{"formula": "FeNiTe2(11-20) slab", "sg": "P-3m1", "case": "slab thickness = 5.8 Å", "xc": "PBE+rVV10L", "remark": "doubtful", "mean density of states in a window of roughly ±0.2 eV centred on E_F [states/eV per atom]": 1.137}
{"formula": "SrCdF4(11-20) slab", "sg": "R-3m", "case": "slab thickness = 5.9 Å", "xc": "GGA-PBEsol", "surface energy γ [J/m²]": 0.54}
{"formula": "ordered Sc0.8In0.2N", "sg": "I4/m", "xc": "GGA-PBE", "formation energy from the elements [eV atom⁻¹]": -1.44}
{"formula": "epsilon-TaN(10-10) slab", "sg": "P-62m", "case": "slab thickness = 16.4 Å", "xc": "AM05", "work function [eV]": 3.89, "experiment": "TaN (phase not stated): work function 4.3 eV (film, approximate, gate metal)"}
{"formula": "Ti2CTe2", "sg": "I4/mmm", "case": "2D form, 3 monolayers", "xc": "DFT-LDA", "mean density of states in a window of roughly ±0.2 eV centred on E_F [states/eV per atom]": 1.013}
{"formula": "Mg2AgAu", "sg": "P4/mmm", "xc": "GGA-PBEsol", "calculated band-gap energy [eV]": 0.00}
{"formula": "Li3Cu2Cl5", "sg": "C2/m", "xc": "GGA-PBE", "polycrystalline shear wave velocity [km s⁻¹]": 1.644, "θ_D from the mean sound velocity [K]": 201.9}
{"formula": "NiAs-type IrSn(11-20) slab", "case": "slab thickness = 6.1 Å", "xc": "GGA-PBEsol", "work function [eV]": 4.78}
{"formula": "ordered Al0.5Ga0.5Cl3", "sg": "C2", "case": "2D form, 1L", "xc": "PBE+D4", "CBM depth below vacuum [eV]": 4.08}
{"formula": "B2SbAs", "sg": "P-4m2", "xc": "HSE", "calculated band-gap energy [eV]": 1.48}
{"formula": "GaInS3", "sg": "R-3", "xc": "revPBE+D3(BJ)", "average volume per atom [Å3/atom]": 19.8}
{"formula": "WS2", "sg": "P63/mmc", "case": "2D form, 1L", "xc": "PBE+D3(BJ)", "electron band mass [m₀]": 0.31}
{"formula": "NbMo2(1 0 0) slab", "sg": "Fmmm", "case": "slab thickness = 4.8 Å", "xc": "GGA-PBEsol", "work function [eV]": 4.00}
{"formula": "CdMgAl3GaO8", "sg": "R3m", "xc": "SevenNet-0 (machine-learned potential)", "polycrystalline shear wave velocity [km s⁻¹]": 3.705, "θ_D from the mean sound velocity [K]": 564.0}
{"formula": "Hf3Zr2C5", "sg": "R-3m", "xc": "vdW-DF-cx", "mean density of states in a window of roughly ±0.4 eV centred on E_F [states/eV per atom]": 0.154}
{"formula": "GeSi3", "sg": "R3m", "case": "neutral Si-on-Ge antisite, 28-atom cell", "xc": "GGA-PBE", "calculated largest eigenvalue gap in the neighborhood of the Fermi level [eV]": 0.642, "calculated energy gap between occupied and unoccupied states [eV]": 0.642}